Computed values

According to PBEsol, Co₂Fe₃ [No. 12] ((001) in-plane biaxial strain of -1.2%) has a lowest zone-center optical phonon frequency (negative if imaginary) of 155.4 cm^-1. According to PET-OMAD-S (machine-learned potential), ordered HgS₀.₅Te₀.₅ [No. 122] has a lowest zone-center optical phonon frequency (negative if imaginary) of 17.54 cm^-1. At the r2SCAN level, CdIn₂GeO₆ [No. 146] shows a lowest zone-center optical phonon frequency (negative if imaginary) of 101.2 cm^-1, an average ε∞ of 4.413 and a long-wavelength refractive index n∞ averaged over polarisation directions of 2.101. According to PET-OMAD-S (machine-learned potential), Na₂Li₂CaP₂ [No. 166] (constrained to the Na₂Li₂SrP₂ lattice) has a lowest zone-center optical phonon frequency (negative if imaginary) of 105.9 cm^-1. At the r2SCAN level, PbSr₃S₄ [No. 123] (constrained to the BaSr₃S₄ lattice) (remark: doubtful: two programs disagree under PBEsol) shows a lowest zone-center optical phonon frequency (negative if imaginary) of -68.88 cm^-1. According to PBEsol, VRuCoSi₃ [No. 160] (at a pressure of 3 GPa) has a lowest zone-center optical phonon frequency (negative if imaginary) of 154.1 cm^-1. At the SevenNet-l3i5 (machine-learned potential) level, Ti6O [P-31m] (+2% biaxial strain in the (11-20) plane, other dimensions held) shows a lowest zone-center optical phonon frequency (negative if imaginary) of 126.6 cm^-1. At the MACE-MPA-0 (machine-learned potential) level, RhCu3Al4 [P4/mmm] shows a lowest zone-center optical phonon frequency (negative if imaginary) of 84.45 cm^-1.